Simulation summary

| crystal | space group | case | functional | remark | result |
|---|---|---|---|---|---|
| RbO3 (rubidium ozonide) | P21/c, no. 14 | (001) face, d_slab = 7.4 Å | HSE06 hybrid DFT | - | electron affinity 3.5 eV |
| YGe | I41/amd, no. 141 | - | PET-MAD-S 1.6 (machine-learned potential) | - | volume 23 Å³/atom |
| Ca3Pt2Ga9 | C2/m, no. 12 | neutral Ca-on-Pt antisite, 28-atom host supercell | HSE06 hybrid DFT | - | density of states within about 0.4 eV of the Fermi level 0.206 states/eV per atom |
| Ca2Zn3Ga4Sn | P-4m2 | neutral Zn vacancy (5-fold site), 30-atom cell | r2SCAN meta-GGA | - | mean outward shift of the defect site's first shell of neighbours -0.184 Å; largest shift of a host atom 0.211 Å |
| BaPd4Ge4 | I4/m | (101) surface, 8.3 Å film | r2SCAN meta-GGA | - | surface energy 0.8 J/m2 |
| Ta6AlGe | Pm-3, no. 200 | In atom occupying a Ge lattice site, 1 of 4 replaced | r2SCAN meta-GGA | - | lattice constant a 5.185 Å; mean distance from the doped site to its 12 nearest neighbours 2.986 Å; change in volume per atom 1.299 % |
| InGa6P4Sb3 | Cm, no. 8 | - | PET-OMat-S (machine-learned potential) | - | volume 25 Å³/atom |
| HfRhPtAl | I-4m2, no. 119 | Ga atom occupying an Al lattice site, 1 of 8 replaced | DFT (PBEsol) | - | substitution energy 0.3 eV |
| FeNi5Pt8In2 | Fmmm | - | r2SCAN meta-GGA | - | volume 14 Å³/atom |
| Sr3Pt4Zn4 | Immm, no. 71 | - | AM05 | doubtful | density of states within about 0.4 eV of the Fermi level 0.339 states/eV per atom |
| CsAu2P | Cmcm | - | rev-vdW-DF2 | - | computed smallest direct gap 1.017 eV |
| Sr2Pt4Al3Si | C222, no. 21 | Cd atom occupying an Al lattice site (4-fold site), 1 of 9 replaced | r2SCAN meta-GGA | - | density of states within about 0.4 eV of the Fermi level 0.421 states/eV per atom |